DFT results

* Os2Be3Si in No. 5: DFT-PBEsol magnetic moment per atom 0.0 μB per atom
* PtRhSBr5 in No. 2: r2SCAN+rVV10 magnetic moment per atom 0.0 μB per atom
* Ca3V2O8 in C2/m: DFT-r2SCAN magnetic moment per atom 0.0 μB per atom
* double perovskite Cs2AgSbCl6 in Fm-3m: DFT-HSE06 magnetic moment per atom 0.0 μB per atom
* ScBr3(ClO2)2 in C2: DFT-r2SCAN magnetic moment per atom 0.0 μB per atom
* CuBO2 in No. 166: r2SCAN+rVV10 magnetic moment per atom 0.0 μB per atom
* anti-CdI2-type Ag2F: r2SCAN+rVV10 magnetic moment per atom 0.0 μB per atom
* CsGaOBr2 in P-4: DFT-r2SCAN magnetic moment per atom 0.0 μB per atom
* Cs2PoSe2 in No. 71: DFT-r2SCAN magnetic moment per atom 0.0 μB per atom
* zavaritskite (BiOF): DFT-HSE06 magnetic moment per atom 0.0 μB per atom
* hexagonal ZrO: DFT-r2SCAN magnetic moment per atom 0.0 μB per atom
* LaP3O9 in C2/c: DFT-r2SCAN magnetic moment per atom 0.0 μB per atom
* AgO in No. 223: DFT-r2SCAN magnetic moment per atom 0.0 μB per atom
* LiPd3H2 in Pmm2: DFT-r2SCAN magnetic moment per atom 0.0 μB per atom
* YSn3As4 in No. 123: DFT-r2SCAN magnetic moment per atom 0.0 μB per atom
* LiReGa2 in No. 225: DFT-r2SCAN magnetic moment per atom 0.0 μB per atom